{"compound": "Sn₂Mo₃S₃Se₇", "space_group": "P3m1", "method": "DFT (LDA)", "calculated band gap [eV]": 0.0}